Calculated properties

Compound; Space group; System; Functional; Remark; Result
RhSeSO8; Cm; -; vdW-DF-C09; -; maximum local spin moment 0.502 μ_B
cubic perovskite BaVO3; -; -1.5% uniaxial strain along [111]; DFT-PBEsol; doubtful; maximum local spin moment 0.260 μ_B
HoSCl; Pmmn; +1.5% uniaxial strain along [001], other dimensions held; rev-vdW-DF2; -; "maximum local spin moment 3.757 μ_B; longitudinal stress in uniaxial tension (+) or compression (−) 0.346 GPa"
Ba2IrInO6; C2/m; -; hybrid DFT (HSE06); -; maximum local spin moment 1.225 μ_B